Computed values

| formula | space group | system | method | result |
|---|---|---|---|---|
| TiBe2H2 | #191 | - | PBE | ρ_calc 3.12 g/cm3; E_compound − E_competing phases 169 meV per atom; cohesive energy E_c 3.61 eV per atom; DOS at the Fermi level 0.16 per eV per atom |
| Li2Ba2Cd15 | #166 | - | r²SCAN | ρ_calc 7.17 g/cm3; E_compound − E_competing phases 11 meV per atom; cohesive energy E_c 1.46 eV per atom; DOS at the Fermi level 0.37 per eV per atom |
| ZnCo4Fe3O8 | #25 | - | r²SCAN | ρ_calc 5.40 g/cm3; E_compound − E_competing phases 159 meV per atom; cohesive energy E_c 4.78 eV per atom |
| FeNiAs2 | Pmc21 | no spin | r²SCAN | ρ_calc 8.18 g/cm3; cohesive energy E_c 3.88 eV per atom; DOS at the Fermi level 0.61 per eV per atom |
| TiNbMo | I4mm | - | r²SCAN | ρ_calc 7.84 g/cm3; E_compound − E_competing phases 21 meV per atom; cohesive energy E_c 5.64 eV per atom; DOS at the Fermi level 1.35 per eV per atom |
| caesium hexafluoronickelate(IV) (Cs2NiF6) | #225 | - | r2SCAN+U | ρ_calc 4.14 g/cm3; E_compound − E_competing phases -108 meV per atom |
| Rb2V2OS2 | I4/mmm | - | r²SCAN | ρ_calc 4.08 g/cm3; cohesive energy E_c 4.30 eV per atom |
| CaLa2P2Cl2 | R-3m | - | PBE | ρ_calc 3.47 g/cm3; E_compound − E_competing phases 108 meV per atom; cohesive energy E_c 4.74 eV per atom |
| Li2ReAl | #129 | - | r²SCAN | ρ_calc 5.75 g/cm3; E_compound − E_competing phases 31 meV per atom; cohesive energy E_c 3.72 eV per atom; DOS at the Fermi level 0.37 per eV per atom |
| Gd3LuAs4 | #221 | - | r²SCAN | ρ_calc 7.90 g/cm3; E_compound − E_competing phases 12 meV per atom; cohesive energy E_c 5.20 eV per atom; DOS at the Fermi level 0.07 per eV per atom |
| PaNiGe | #216 | - | r²SCAN | ρ_calc 10.33 g/cm3; cohesive energy E_c 5.54 eV per atom; DOS at the Fermi level 0.845 per eV per atom |
| CaBeF4 | I41/amd | - | PBE | ρ_calc 2.77 g/cm3; E_compound − E_competing phases -28 meV per atom; cohesive energy E_c 5.33 eV per atom |
| KBiFeOsO6 | #146 | - | r²SCAN | ρ_calc 7.80 g/cm3; cohesive energy E_c 4.73 eV per atom |
| GdCoSi2 | #63 | - | PBE | ρ_calc 6.83 g/cm3; E_compound − E_competing phases -7 meV per atom; cohesive energy E_c 5.23 eV per atom; DOS at the Fermi level 0.53 per eV per atom |
| RbGd2CuSe4 | Cmcm | - | r²SCAN | ρ_calc 6.01 g/cm3; E_compound − E_competing phases -32 meV per atom; cohesive energy E_c 4.59 eV per atom |
| GdSc3(BO3)4 | R32 | - | r²SCAN | ρ_calc 4.03 g/cm3; E_compound − E_competing phases 8 meV per atom; cohesive energy E_c 7.02 eV per atom |